Computed values

| Crystal | Case | Functional | Remark | Isotropic hyperfine interaction with the indium-115 nucleus [MHz] | Smallest-magnitude eigenvalue of the In-115 hyperfine matrix [MHz] | ¹¹⁵In A-tensor principal value (middle by absolute value) [MHz] | A_max(¹¹⁵In) (hyperfine principal value of largest magnitude) [MHz] |
|---|---|---|---|---|---|---|---|
| low-density a-InGaZnO₄ (ρ = 5.53 g/cm³) | In atom (neighbours O at 2.09, 2.15, 2.16, 2.21, 2.24 and 2.42 Å; nearest metal Ga at 3.06 Å; 4.04 Å from the defect) at an O vacancy holding one H (charge 0; as H on metal; the missing O was bonded to 1 In and 2 Zn; nearest metals Zn at 1.3 Å, Zn at 2.1 Å, In at 2.1 Å, Ga at 3.1 Å and Zn at 3.7 Å) | HSE06 on r2SCAN geometries | not checked against measurements; a learned potential made the glass; it may ionize in a larger cell; this method's Ga and In couplings were 30 to 70% too small in two measured radicals; the isotropic part lacks core polarization; this form is never the stable one in HSE06 | 169 | 166 | 166 | 174 |